Calculated properties

With r2SCAN meta-GGA, we obtain for the recoil ejection of Cl from the surface of initially bare NiAl(110), then modified (added Cl: 8.7 per nm²) (kick along the outward normal to the Cl atom, which has 1 Cl-Ni and 2 Cl-Al bonds to the surface and is outermost, 0.92 nm² cell at 0 K) a Cl–Ni bond length to the surface before the recoil of 2.35 Å, a mean length of its Cl-Al bonds to the surface before the kick of 2.48 Å, a net Bader charge of the kicked chlorine atom prior to recoil of -0.75 e, a pre-recoil average Bader net charge of the aluminum atoms bonded to it of 1.94 e and a pre-recoil average Bader net charge of the nickel atoms bonded to it of -1.48 e.